| Crystal | Symmetry | Functional | Remark | Result |
|---|---|---|---|---|
| PtGe(101)/YPtSb(110) stack | - | r2SCAN+rVV10 | this method failed a lab check: work of separation | work of separation 2.18 J m-2 |
| film of InSb(110) on MgWO4(010) | - | r2SCAN+rVV10 with HSE06 band edges | - | valence band lineup (film measured from the substrate) 3.18 eV; conduction band lineup (film measured from the substrate) -1.54 eV |
| Hf(0001) on HfO2(−111) (baddeleyite structure) | - | r2SCAN+rVV10 | - | equilibrium interface separation d_eq 1.56 Å |
| cubic NbBaO3 | - | DFT-r2SCAN | - | D_calc 6.70 g cm⁻³; E_hull (compound itself excluded from the hull) -22 meV per atom; energy of cohesion 6.50 eV atom⁻¹ |
| monolayer PtS2 stacked on monolayer MoTe2 | - | HSE06 with r2SCAN's spin-orbit shift | - | theoretical E_g(bottom layer) 1.37 eV; theoretical E_g(top layer) 2.62 eV |
| Pm-3m TmMg(110) on Cmcm ScSi(010) | - | r2SCAN+rVV10 | - | work of separation 1.73 J m-2; shortest interatomic distance across the interface 2.93 Å; CPD 1.21 eV |
| ordered Mg0.5Zn0.5S | P-4m2 | DFT-HSE06 | - | electron Fermi-surface complexity factor calculated with the HSE06 hybrid functional 1; HSE06 conduction-band effective mass in the light-mass direction 0.24 m_e; maximum eigenvalue of the electron effective mass tensor at the HSE06 level 0.25 m_e; smallest HSE06 direct gap between the first and second conduction bands near the band edge 0.70 eV; assured HSE06 conduction-band complexity factor 1; assured DOS mass m_d* for electrons from HSE06 0.23 m_e |
| P63/mmc K3Sb(10-10) on I-42d CuInS2(101) | - | r2SCAN+rVV10 with HSE06 band edges | - | valence band lineup (film measured from the substrate) 0.323 eV; conduction band lineup (film measured from the substrate) 0.00341 eV |
| Fd-3m PrMg2(100) on C2/m AlNbO4(001) | - | r2SCAN+rVV10 | - | shortest interatomic distance across the interface 2.04 Å; potential step due to the interface dipole -0.283 eV |
| Pnma NiGe(001) on R-3m NaInS2(10-14) | - | r2SCAN+rVV10 | this method failed a lab check: work of separation | work of separation 0.743 J m-2 |
| C2/m Ni3Sn4(100) on C2/c Bi2Se3O10(100), fit 2 | - | r2SCAN+rVV10 | - | shortest interatomic distance across the interface 1.88 Å; potential step due to the interface dipole -1.27 eV |
| I4/mcm Ta2Si(101) on Pmna PdP2O6(210) | - | r2SCAN+rVV10 | - | shortest interatomic distance across the interface 2.11 Å; potential step due to the interface dipole -3.95 eV |
| TiN(001) in contact with HfO2(110) (polar orthorhombic hafnia type) | - | r2SCAN+rVV10 | this method failed a lab check: a work of adhesion's change between two substrates | work of separation 1.56 J m-2; W_adh (upper limit 2 × metal surface energy) 1.56 J m-2; contact angle 97.2 degrees |
| CoGe2(111)/CuBSe2(101) stack | - | r2SCAN+rVV10 | this method failed a lab check: work of separation | work of separation 1.23 J m-2 |
| LaPd3(111)/MoSe2(0001) | - | r2SCAN+rVV10 with HSE06 band edges | this method failed a lab check: a barrier's change between two metals on one substrate | n-type SBH 0.446 eV; p-type SBH 0.956 eV |
| SrZrO3/Sr0.5Pb0.5HfO3 on SrZrO3(001) | - | a dielectric-dependent hybrid + spin-orbit coupling | - | valence band lineup (first layer measured from the second layer) -1.20 eV; theoretical E_g(first layer) 5.93 eV; theoretical E_g(second layer) 4.30 eV |